{"formula": "180° polarization domain wall with (100) as its wall plane in ferroelectric tetragonal BaTiO₃", "case": "-3% in-plane biaxial strain, polar axis out of plane", "xc": "PBEsol", "remark": "the same calculation in r2SCAN+rVV10 missed its lab check", "2ξ from tanh fit of the wall profile [Å]": 2.2}